Computed values

a free-standing (-111) film of 3 cation layers cut from monoclinic (P21/c) ZrO2, in-plane lattice relaxed, with areas as cut, bare by PBEsol on r2SCAN+rVV10 geometries (remark: not checked against measurements) → surface energy σ (mean of both faces) 1.02 J/m^2, excess energy over the monoclinic bulk crystal (space group P21/c) 470.0 meV per cation, absolute difference in E_vac between the top and bottom surfaces 0.00 eV
reaction Ir(acac)* + H* → Ir* + Hacac* on Al/Ir-terminated IrAl(110), Hacac: acetylacetone (enol), acac: acetylacetonate by optB88-vdW//rev-vdW-DF2 (remark: the same calculation in rev-vdW-DF2 missed its lab check) → transition-state energy relative to the separately adsorbed reactants 1.63 eV
amorphous InGaZnO_x (In/Ga/Zn molar ratio 2/2/1), Zn atom (neighbours O at 2.02, 2.15, 2.18, 2.19 and 2.29 Å; H at 1.76 Å; nearest metal Ga at 3.05 Å; 1.76 Å from the defect) at interstitial H (charge -1; as H on metal; nearest metals Zn at 1.8 Å, In at 1.8 Å, Ga at 2.5 Å, Ga at 3.1 Å and In at 3.2 Å) by r2SCAN ΔSCF (remark: not checked against measurements; a learned potential made the glass; usually not the lowest form at this charge; without the cell's charged background, about 0.2 eV higher per unit of positive charge) → EB(Zn 2p) − ⟨EB(Zn 2p, defect-free film)⟩ -0.25 eV
WCl3 (R-3, no. 148) by r2SCAN+rVV10//rev-vdW-DF2 (remark: has imaginary modes; open d shells are described poorly without a U; only collinear orders in a small cell were searched) → total magnetic moment per formula unit 0.00 μB, max. atomic moment 0.68 μB
aqueous oxidation of the Si-H bond of Si(OSiH3)3-H (a cluster model of silicon's native oxide) by peracetic acid with HF, nonconcerted oxidation, 3 additional explicit H₂O, 1 M preformed etchant complex by r2SCAN-D4/SMD//B3LYP-D4 (remark: this method missed its lab check; in ωB97M-V/SMD it lies below a neighboring minimum, so is no barrier from that side) → ΔG‡(TS1) vs. separated reactants (Si–O formation + H transfer, 25 °C) 62.7 kJ/mol
W_4/β-Si3N4(10-10) with surface NH2 and NH densities of 4.5 and 4.5 nm⁻², respectively, most favorable adsorption geometry found, cluster unreacted with the surface by HSE06+D3(BJ)//r2SCAN+rVV10 (remark: the same calculation in r2SCAN+rVV10 missed its lab check; may include a change of the surface itself; rests on an intact structure that is metastable against reacting with the surface) → Eb/n relative to isolated adatoms (positive = attractive) 3.08 eV
acetylacetone (enol) adsorbed on Mo(110), with half a layer of O in threefold hollows (2×1), associative (non-dissociative) adsorption at 0.89 nm⁻² by r2SCAN+rVV10 (remark: at best metastable, as a reacted form is lower in r2SCAN+rVV10) → E_def(surface) 0.16 eV, adsorbate contribution to the deformation energy 0.91 eV, E_int between the deformed adsorbate and surface -2.36 eV, nonlocal vdW term of the adsorption energy -0.52 eV
loss of one H atom from adsorbed TaHCl4 to the surface, forming TaCl4* and H*, on Al-terminated Al3Ta(110) by harmonic transition-state theory on RPBE//rev-vdW-DF2 → log10 of the forward rate coefficient in s⁻¹ at 200 °C 8.2, log10 of the forward rate coefficient in s⁻¹ at 300 °C 9.0, log10 of the forward rate coefficient in s⁻¹ at 400 °C 9.6